First-principles data

[r2SCAN] AgMnSe₂O₈ (#2): Bader partial charge averaged over Ag sites = 0.78 e, Bader partial charge averaged over Mn sites = 1.92 e, Bader partial charge averaged over Se sites = 2.96 e, Bader partial charge averaged over O sites = -1.08 e
[r2SCAN] Pd₂Y₃ (#127): free-carrier plasma energy without interband screening = 2.16 eV, smallest eigenvalue of the unscreened plasma frequency tensor = 1.77 eV, lowest plasmon frequency = 10.51 eV, LSPR quality factor −ε′/ε″ (λ = 633 nm) = 0.31, solar-weighted absorptance of an optically thick sample = 41 %, light transmittance τv of a 10 nm layer = 32 %
[r2SCAN] RuLiF₅ (#15): cell volume per atom = 12.8 A^3/atom
[r2SCAN+U+rVV10 shifted to the HSE06 gap] VLiRb₂I₆ (#12): n∞ = 2.10, high-frequency relative permittivity = 4.40, index of refraction at 589 nm = 2.42, static electronic birefringence = 0.045, refractive-index anisotropy at 589 nm = 0.110, energy at which direct absorption first reaches 1 per micrometre = 1.91 eV
[r2SCAN] La2Ir4CuSi3 (P-4m2): ε2^inter(3 eV) = 12, ε2^inter(5 eV) = 7.9
[r2SCAN + spin-orbit coupling] PtCdF₆ (#163): energy separation of the spin-split valence bands = 0.00 meV, VB spin-splitting coefficient α = 0.00 eV Å, conduction-band spin splitting = 0.00 meV, CB spin-splitting coefficient α = 0.00 eV Å
[r2SCAN] SnBa₃O₅ (#140): dE_g/dP = 16.4 meV/GPa, calculated bandgap volume deformation potential αV = -1.11 eV, calculated volume deformation potential of the minimum direct band gap = -1.11 eV, inverse volume compressibility = 67.3 GPa
[r2SCAN] Al₁₂Ir₆Ba (#166): resistivity–mean free path product along the worst axis = 28.1 ×10⁻¹⁶ Ω m²
[r2SCAN+U] CoNiGeO₄ (#74): maximum spin moment within an atomic sphere = 2.61 Bohr magnetons, energy of the lowest competing magnetic order relative to the lowest altermagnetic order = -14 meV per magnetic atom
[r2SCAN+rVV10] Sn3SbTe2 (Immm): CIELAB lightness L* = 89, CIELAB a* = 1, b* = -2, metric chroma C*ab = 3
[r2SCAN] Cu₂Pd₃Ba (#191) (remark: metallic, and in good metals electrons carry most of the heat): bulk modulus divided by modulus of rigidity = 2.32, compressional wave velocity = 4.31 km/s, shear sound velocity = 2.26 km/s, mean sound velocity vm = 2.52 km/s, Debye temp. = 286 K, amorphous limit of the lattice thermal conductivity = 0.71 W/(m·K)
[r2SCAN] RuNi₄Fe (#2): Fe 3d electron count per atom (filled states) = 6.6, occupied Fe 3d band center relative to the Fermi level = -3.50 eV, Ni 3d electron count per atom (filled states) = 8.8, occupied Ni 3d band center relative to the Fermi level = -2.30 eV, Ru 4d electron count per atom (filled states) = 7.4, occupied Ru 4d band center relative to the Fermi level = -3.13 eV
[r2SCAN] AgPtSr₅ (#11): DOS at EF = 0.71 per eV per atom
[r2SCAN] La5CuAg4 (P4/mmm): Vzz at the Cu nucleus = 0.38 ×10²¹ V/m², electric field gradient asymmetry η at the copper nucleus = 0.00, Cu quadrupolar coupling constant CQ (absolute value) = 2.00 MHz, highest Cu NQR frequency = 1.00 MHz
[r2SCAN+rVV10] BaO (P63/mmc): bulk elastic modulus = 63 GPa [observed: BaO (halite, Fm-3m): bulk modulus = 66.2 GPa (298 K, isothermal, K' fixed at 5.7)]
[HSE06] InBiSr₂O₆ (#14): calculated minimum direct energy gap = 2.20 eV, calculated Eg^SOC = 2.21 eV, calculated minimum vertical band gap in the presence of SOC = 2.21 eV